DFT results

We ran r2SCAN+rVV10 on rev-vdW-DF2 geometries on an ordered monolayer of the thiol C11H24OS (R-SH → RS* + H*, R = 11-hydroxyundecyl, H* on a surface anion) on bare α-Al2O3(0001) (5.11 molecules per nm², 1 per cell) (remark: this kind of calculation missed its lab check; such changes were mostly too negative) and found that its work function change upon coating (vacuum level shift, no band bending) is 1.01 eV.
We ran optB88-vdW on rev-vdW-DF2 geometries on an ordered monolayer of the carboxylic acid C12H24O2 (R-COOH → RCOO* + ½ H2, R = undecyl) on bare Cu(111) substrate (surface density 4.55 molecules per nm², 1 in each cell) (remark: this kind of calculation missed its lab check; such changes were mostly too negative; noisy by about 0.05 eV) and found that its ΔWF upon coating is -1.01 eV.